{"formula": "AgInSe2", "sg": "R-3m", "case": "+1.5% uniaxial strain along [1-100], other dimensions held", "xc": "r²SCAN", "mean nearest-neighbor separation [Å]": 2.805, "minimum first-shell coordination distance d_min of Se [Å]": 2.780, "maximum first-shell bond length around selenium [Å]": 2.887}
{"formula": "ZrAuCuAl", "sg": "F-43m", "case": "on the lattice of ZrNiCuAl", "xc": "r²SCAN", "mean nearest-neighbor separation [Å]": 2.658, "avg. NN distance at the Au site (8 neighbors) [Å]": 2.658}